With GGA-PBEsol, we obtain for CGe₇ (Pm) a volume of 19.7 Å³ per atom.
Calculations on Ag₂In₂SbSn (P4mm) with HISS+SOC yield a volume of 24.1 Å³ per atom.